single Zr adatom on freestanding graphene with a divacancy passivated by 4 H atoms, one per edge atom by HSE06+rVV10 on r²SCAN+rVV10 geometries (remark: not checked against measurements; leaving the opening costs more; a lower state that displaces an atom of the sheet isn't counted) → trans-sheet penetration energy barrier measured from the deepest adsorption or binding site 1.64 eV
lone yttrium atom on a free-standing one-layer 1T-SnS2 membrane with two S vacancies, one in each face and as near each other as possible by RPBE on r²SCAN+rVV10 geometries (remark: not checked against measurements) → trans-sheet penetration energy barrier measured from the deepest adsorption or binding site 2.36 eV
one Zn atom on free-standing graphene with a divacancy whose 4 rim atoms are alternately substituted by N and O by RPBE on r²SCAN+rVV10 geometries (remark: not checked against measurements; leaving the opening costs more) → trans-sheet penetration energy barrier measured from the deepest adsorption or binding site 0.22 eV
single Pd atom on unsupported 1H-phase TaS2 monolayer with one Ta atom removed by r²SCAN+rVV10 on rev-vdW-DF2 geometries (remark: not checked against measurements; leaving the opening costs more; noisy, as this method makes the sheet falsely magnetic) → trans-sheet penetration energy barrier measured from the deepest adsorption or binding site 2.46 eV
single Nb atom on S-deficient freestanding monolayer 1T-PtS2, one S atom removed from the top surface by r²SCAN+rVV10 (remark: not checked against measurements; assumes that the spin changes freely; a lower state that displaces an atom of the sheet isn't counted) → trans-sheet penetration energy barrier measured from the deepest adsorption or binding site 1.76 eV
single Ru atom on unsupported 1H-phase MoS2 monolayer with one Mo atom removed by r²SCAN+rVV10 (remark: not checked against measurements; leaving the opening costs more) → trans-sheet penetration energy barrier measured from the deepest adsorption or binding site 5.31 eV
one Nb atom on a free-standing trigonal-prismatic (1H) TaS2 monolayer missing one S atom from its upper face by rev-vdW-DF2 (remark: not checked against measurements) → trans-sheet penetration energy barrier measured from the deepest adsorption or binding site 2.26 eV
one Rh atom on free-standing graphene with a divacancy whose 4 rim atoms are replaced by N and O in turn by rev-vdW-DF2 on r²SCAN+rVV10 geometries (remark: not checked against measurements; leaving the opening costs more) → trans-sheet penetration energy barrier measured from the deepest adsorption or binding site 1.56 eV
single Rh atom on freestanding pristine monolayer GaS by r²SCAN+rVV10 (remark: not checked against measurements; may not be converged) → trans-sheet penetration energy barrier measured from the deepest adsorption or binding site 2.58 eV
single Hf atom on freestanding pristine monolayer 1T-TiS2 by rev-vdW-DF2 on r²SCAN+rVV10 geometries (remark: not checked against measurements; a lower state that displaces an atom of the sheet isn't counted) → trans-sheet penetration energy barrier measured from the deepest adsorption or binding site 1.51 eV
one W atom on free-standing monolayer 1T-PtSe2 with one Se vacancy in the upper face by RPBE on r²SCAN+rVV10 geometries (remark: not checked against measurements; may not be converged; assumes that the spin changes freely; a lower state that displaces an atom of the sheet isn't counted) → trans-sheet penetration energy barrier measured from the deepest adsorption or binding site 2.72 eV
lone tantalum atom on a free-standing one-layer 1T-TiS2 membrane with two S vacancies, one in each face and as near each other as possible by rev-vdW-DF2 on r²SCAN+rVV10 geometries (remark: not checked against measurements; the empty opening is metastable; assumes that the spin changes freely; a lower state that displaces an atom of the sheet isn't counted) → trans-sheet penetration energy barrier measured from the deepest adsorption or binding site 1.76 eV
V adatom on a free-standing InSe monolayer containing a single top-layer Se vacancy by rev-vdW-DF2 on r²SCAN+rVV10 geometries (remark: not checked against measurements; leaving the opening costs more) → trans-sheet penetration energy barrier measured from the deepest adsorption or binding site 1.54 eV
one Ni atom on free-standing graphene with a divacancy whose 4 rim atoms each carry one H by r²SCAN+rVV10 (remark: not checked against measurements; leaving the opening costs more) → trans-sheet penetration energy barrier measured from the deepest adsorption or binding site 0.91 eV
single Sb atom on unsupported 1H-phase WS2 monolayer with one W atom removed by rev-vdW-DF2 on r²SCAN+rVV10 geometries (remark: not checked against measurements; assumes that the spin changes freely; leaving the opening costs more) → trans-sheet penetration energy barrier measured from the deepest adsorption or binding site 2.28 eV
lone Pd adatom on a suspended 1T-PtSe2 sheet, one layer thick, with a single Pt vacancy by r²SCAN+rVV10 (remark: not checked against measurements; may not be converged; a much deeper state that heals the lattice may be missing; the highest hop lies on one face, not in the crossing) → trans-sheet penetration energy barrier measured from the deepest adsorption or binding site 2.34 eV
single Mg atom on S-deficient freestanding monolayer 1T-SnS2, one S atom removed from the top surface by RPBE on r²SCAN+rVV10 geometries (remark: not checked against measurements; a lower state that displaces an atom of the sheet isn't counted) → trans-sheet penetration energy barrier measured from the deepest adsorption or binding site 2.21 eV
one Nb atom on free-standing monolayer h-BN with a single B vacancy whose 3 rim atoms are replaced by O by r²SCAN+rVV10 (remark: not checked against measurements; assumes that the spin changes freely) → trans-sheet penetration energy barrier measured from the deepest adsorption or binding site 1.79 eV
one Sn atom on free-standing pristine monolayer 1T-PtS2 by r²SCAN+rVV10 (remark: not checked against measurements) → trans-sheet penetration energy barrier measured from the deepest adsorption or binding site 3.15 eV
isolated Nb atom on substrate-free 1H-MoSe2 single layer with two side-by-side through-thickness Se divacancies by RPBE on r²SCAN+rVV10 geometries (remark: not checked against measurements; leaving the opening costs more) → trans-sheet penetration energy barrier measured from the deepest adsorption or binding site 0.87 eV
lone molybdenum atom on a free-standing one-layer 1T-ZrS2 membrane with two S vacancies, one in each face and as near each other as possible by rev-vdW-DF2 on r²SCAN+rVV10 geometries (remark: not checked against measurements; may not be converged; the empty opening is metastable; assumes that the spin changes freely) → trans-sheet penetration energy barrier measured from the deepest adsorption or binding site 1.25 eV
single Ru atom on freestanding pristine monolayer GaS by r²SCAN+rVV10 (remark: not checked against measurements; the highest hop lies on one face, not in the crossing) → trans-sheet penetration energy barrier measured from the deepest adsorption or binding site 3.44 eV
single Y atom on unsupported 1H-phase WS2 monolayer with one W atom removed by r²SCAN+rVV10 (remark: not checked against measurements; leaving the opening costs more) → trans-sheet penetration energy barrier measured from the deepest adsorption or binding site 3.69 eV
one Re atom on free-standing pristine monolayer 1H-MoSe2 by HSE06+rVV10 on r²SCAN+rVV10 geometries (remark: not checked against measurements) → trans-sheet penetration energy barrier measured from the deepest adsorption or binding site 1.79 eV